Simulation summary

Task: estimate the r2SCAN+rVV10 result for the reaction Ru(EtCp)2 → C14H17Ru* + H* (by C-H scission; Ru(EtCp)2 = bis(ethylcyclopentadienyl)ruthenium) at a full inhibitor layer of trimethoxy(propyl)silane (bound by Si(nPr)(OMe)3 → SiC6H15O3* + ½ H2; 1.9 per nm²) on bare (0001) face of ruthenium (slab cell with a surface area of 1.57 nm²) (remark: an unconfirmed saddle).
Answer: reacting C-H distance at the transition state 1.52 Å, reacting H-Ru distance at the transition state 2.93 Å and reacting C-Ru distance at the transition state 2.36 Å

Q: What does r2SCAN+rVV10 give for the reaction ZrCp(NMe2)3 → C11H22N3Zr* + H* (by C-H scission; ZrCp(NMe2)3 = (cyclopentadienyl)tris(dimethylamido)zirconium) at a full inhibitor layer of aniline (bound by aniline → C6H6N* + ½ H2; 2.0 per nm²) on bare W(110) (1.48 nm² cell)?
A: The reacting C-H distance at the transition state is 1.42 Å, the reacting H-W distance at the transition state is 1.85 Å and the reacting C-W distance at the transition state is 2.32 Å.

Task: estimate the r2SCAN+rVV10 result for the reaction Hf(NMe2)4 → C8H23HfN4* + H* (by C-H scission; Hf(NMe2)4 = tetrakis(dimethylamido)hafnium) at a full inhibitor layer of 3-hexyne (bound by hexyne → C6H9* + ½ H2; 2.7 per nm²) on bare Cu(111) (1.48 nm² cell) (remark: an unconfirmed saddle; the inhibitors move aside, over an unknown barrier).
Answer: reacting C-H distance at the transition state 2.15 Å, reacting H-Cu distance at the transition state 1.76 Å and reacting C-Cu distance at the transition state 3.07 Å

Task: estimate the r2SCAN+rVV10 result for the reaction Ru(EtCp)2 → C14H17Ru* + H* (by C-H scission; Ru(EtCp)2 = bis(ethylcyclopentadienyl)ruthenium) at a full inhibitor layer of ethanol (bound by EtOH → C2H5O* + ½ H2; 5.9 per nm²) on bare Mo(110) (1.54 nm² cell) (remark: an unconfirmed saddle).
Answer: reacting C-H distance at the transition state 1.56 Å, reacting H-Mo distance at the transition state 1.82 Å and reacting C-Mo distance at the transition state 2.36 Å